{"compound": "hydrogen-terminated silicon (100) (2×1, one hydrogen per dimer atom) compared to amorphous SiO₂ with 4.1 OH groups per square nanometer", "system": "initial uptake of tricarbonyl(1,3-cyclohexadiene)ruthenium with no inhibitor, precursor supplied at 10 Pa", "method": "transition-state theory on r²SCAN+rVV10 (no better than guessing on published processes)", "remark": "this method missed its lab check on sticking probabilities; first steps on ideal surfaces, not a film's selectivity; one patch of a glass that a learned potential made; the limits are for a further step that takes 1 s or no time; the slab has a lower form; this approach missed its lab check on selectivity; uptake on SiO2 may be too low", "lower bound on log10 of the ratio of the uptake rate on H-terminated Si to that on SiO₂ at 150 °C": -10.7, "lower bound on log10 of the ratio of the uptake rate on H-terminated Si to that on SiO₂ at 250 °C": -10.1, "lower bound on log10 of the ratio of the uptake rate on H-terminated Si to that on SiO₂ at 350 °C": -8.3, "upper bound of log₁₀ of the uptake rate on hydrogen-terminated silicon relative to SiO₂ at 150 °C": -2.9, "upper bound of log₁₀ of the uptake rate on hydrogen-terminated silicon relative to SiO₂ at 250 °C": 1.0, "upper bound of log₁₀ of the uptake rate on hydrogen-terminated silicon relative to SiO₂ at 350 °C": 0.8}